Simulation summary

- sulvanite-type Cu3NbTe4, temperature: 600, bands: hse06, carriers: electrons, doping: 19: r2SCAN's bands fitted to HSE06's (with spin-orbit coupling) band gap of the bands used, in HSE06 with spin-orbit coupling 1.46 eV
- Y2Bi4O8Te [P4/mmm, no. 123], temperature: 900, bands: hse06, carriers: electrons, doping: 19: strained cells' levels (r2SCAN, without spin-orbit coupling) electrons' deformation potential 3.5 eV
- Ba2CaBi2 [Cmc21, no. 36]: r2SCAN+rVV10 formation energy -1.15 eV per atom
- RaBa11Te4O24 [I41/a, no. 88], temperature: 300: r2SCAN+rVV10 lattice thermal conductivity in its best direction at 300 K by the Boltzmann equation in r2SCAN 0.80 W/(m K), mean lattice thermal conductivity with one isotope of each element at 300 K by the Boltzmann equation in r2SCAN 0.75 W/(m K), share of the heat-carrying phonons' scattering that is by four-phonon collisions at 300 K by the Boltzmann equation in r2SCAN 13.5 %, free path beyond which half of the heat is carried at 300 K by the Boltzmann equation in r2SCAN 11.9 nm, lattice thermal conductivity along a at 300 K by the Boltzmann equation in r2SCAN 0.80 W/(m K), lattice thermal conductivity along b at 300 K by the Boltzmann equation in r2SCAN 0.80 W/(m K)
- Pb2Sn2O7 [Fd-3m, no. 227]: r2SCAN+rVV10 spin polarisation of the current, negative for the minority spin 0.00 %, root-mean-square Fermi velocity 0.87 10⁵ m/s, lowest plasma frequency of any direction 0.35 eV, resistivity times mean free path 385.8 10⁻¹⁶ Ω m², resistivity times mean free path, along the best axis 385.8 10⁻¹⁶ Ω m², resistivity times mean free path, along the worst axis 385.8 10⁻¹⁶ Ω m²
- WSeS [P-6m2, no. 187], temperature: 300: HSE06+D3 lattice thermal conductivity along c at 300 K by the Boltzmann equation in HSE06 3.92 W/(m K)
- spinel ZnCo2O4, temperature: 300, grain: 1000: r²SCAN lattice thermal conductivity along c at 300 K by the Boltzmann equation in r2SCAN 57.68 W/(m K)
- eakerite (Ca2Al2SnSi6O18(OH)2·2H2O): Boltzmann equation in r2SCAN share of the lattice thermal conductivity that is tunnelling between modes at 300 K by the Boltzmann equation in r2SCAN 28.00 %, mean width of the phonons, as a share of their frequency, at 300 K by the Boltzmann equation in r2SCAN 4.00 %